In experiments on CuGaSe2 (I-42d), the band gap is 1.68 eV (chalcopyrite). We ran HSE06+D3 on chalcopyrite copper gallium diselenide and found that its calculated band gap is 1.55 eV.
When the (001) surface plane of Pd₄AuCd₃ (space group Pmmm, #47) (sites: 2) is calculated with RPA, on RPBE's structures, the adsorption energy of CO in the RPA is -0.93 eV.
We ran DFT (r2SCAN) on CaNiGe (space group Pnma) and found that its shear modulus is 39 GPa and its Young's modulus is 100 GPa.
We ran DFT (r2SCAN) on the (100) surface of SnVO4 (space group I41md) and found that its ionization potential is 5.38 eV.
When In₄As₃Se (space group I4̄2m, #121) is calculated with r2SCAN+rVV10, the magnetic moment is 0.00 μB/atom.
We ran vdW-DF3-opt2 on PbTe₂ (space group P3̄m1, #164) and found that its volume is 33.1 Å³/atom.
We ran r2SCAN+rVV10 on the (100) surface plane of Mg₄CdSe₅ (space group Cmc2₁, #36) and found that its surface energy is 0.57 J/m2.
We ran DFT (r2SCAN) on Cu2CdSiTeS3 (space group Cm) and found that its calculated least direct gap is 1.08 eV.